N₁₂Nb₇Ta (Pm)
functional: r2SCAN
ΔEf: -1.14 eV atom⁻¹

MoGa3 (P42/mnm)
functional: PBEsol
calculated E_LUMO − E_HOMO: 0.000 eV

AlCo₈ (I4/mmm), (001) facet, 5.2 Å thick
functional: r2SCAN
density of states within about 0.2 eV of the Fermi energy: 0.593 states/eV per atom
spin polarisation near the Fermi level: -42.78 %
largest local spin magnetic moment μ_spin: 1.973 μB

CuSeTe (P2₁3), (001) facet, 12.6 Å thick
functional: r2SCAN
electron work function: 4.97 eV

hexagonal close-packed nickel
functional: r2SCAN+rVV10
density of states within about 0.4 eV of the Fermi energy: 1.419 states/eV per atom
spin polarisation near the Fermi level: -78.62 %
largest local spin magnetic moment μ_spin: 0.719 μB
measured: Ni (fcc, Fm-3m): ordered moment = 0.6 μB (for Ni, 0 K, neutron diffraction)

Co₇Ta₆ (R3̄m), (101̄1) facet, 12.3 Å thick
functional: MACE-MPA-0 (machine-learned potential)
surface formation energy: 2.78 J/m²

2H-tantalum diselenide, tantalum-site ruthenium, substituted fraction x = 1/8
functional: r2SCAN
remark: doubtful: it includes the strain energy of another functional's geometry
ΔE_sub: 0.60 eV

Al₂In₅Sb₇ (P1), indium-site magnesium (site 1 of 3), substituted fraction x = 1/10
functional: HSE06
calculated maximum gap around the Fermi energy: 0.813 eV
calculated E_LUMO − E_HOMO: 0.000 eV

Fe₅Sn (C2/m), (100) facet, 14.3 Å thick
functional: r2SCAN
density of states within about 0.2 eV of the Fermi energy: 0.528 states/eV per atom
spin polarisation near the Fermi level: -35.13 %
largest local spin magnetic moment μ_spin: 2.954 μB

Bi₃Pd₄ (I4/mmm), (101) facet, 7.0 Å thick
functional: r2SCAN
electron work function: 4.39 eV

AgAlSe2 (P42/m), (101) surface, 17.2 Å film
functional: r2SCAN
ionisation energy: 6.11 eV

OsRh₈Ru (P2/m)
functional: LDA
ΔEf: 0.01 eV atom⁻¹

GeNi₃PtSi₃ (R3), neutral vacant silicon site, 32-atom simulation cell, with respect to the elemental phases
functional: r2SCAN+SOC
remark: doubtful: it includes the strain energy of another functional's geometry
E_form: -1.38 eV

Pb₇Se₃SnTe₅ (P1)
functional: HSE06
calculated maximum gap around the Fermi energy: 0.461 eV
calculated E_LUMO − E_HOMO: 0.461 eV

YZrZn2 (P4/mmm), (110) surface, 4.8 Å film
functional: r2SCAN+SOC
surface formation energy: 1.46 J/m²

Ga4Se3Te3 (Cm), neutral Ga-on-Te antisite (site 2 of 3), 30-atom cell, from the pure elements
functional: HSE06
remark: doubtful: it includes the strain energy of another functional's geometry
E_form: 2.08 eV

PdAuBi4 (P21/c), (010) surface, 6.8 Å film
functional: HSE06
remark: doubtful: it includes the strain energy of another functional's geometry
surface formation energy: 0.47 J/m²

LaNb₂O₆ (C2/m), (110) facet, 7.3 Å thick
functional: HSE06
remark: doubtful: it includes the strain energy of another functional's geometry
surface formation energy: 0.65 J/m²

MgBeCd2Te4 (Cm), (010) surface, 6.6 Å film
functional: r2SCAN
surface formation energy: 0.30 J/m²

BaNiPdZn (R3m)
functional: SevenNet-0 (machine-learned potential)
wavenumber of the lowest-lying optical phonon at the Brillouin zone centre (negative if imaginary): 56.53 cm-1

ZnC₄H₂O₄ (C2/c), carbon-site phosphorus (next to 1 H), 12.5% P doping
functional: GW (G0W0 from r2SCAN)
remark: doubtful
calculated maximum gap around the Fermi energy: 3.393 eV

CoCuIrSi (F4̄3m), copper-site palladium, substituted fraction x = 1/8
functional: r2SCAN+rVV10+SOC
ΔE_sub: 1.16 eV

Ti5CuSb3 (P63/mcm), Nb substituting for Ti (8-fold site), 1 in 20
functional: PBEsol
density of states within about 0.4 eV of the Fermi energy: 0.720 states/eV per atom

rhombohedral barium bismuthate, barium-site yttrium, substituted fraction x = 1/6
functional: r2SCAN
ΔE_sub: -1.46 eV